Calculated properties

Q: What does HSE06 (relaxed in HSE06) + transition-state theory with r2SCAN prefactors give for H interstitial defect in amorphous InGaZnO4, cooling rate = 270 K/ps (structure 5, 168 atoms per cell) (remark: a learned potential made the glass; the activation energy is too high, to judge by measurements)?
A: The activation energy for defect diffusion (charge +1, 100–400 °C) is 0.98 eV and the base-10 logarithm of the diffusivity prefactor D0 in cm²/s in the +1 charge state, 100–400 °C is -1.6.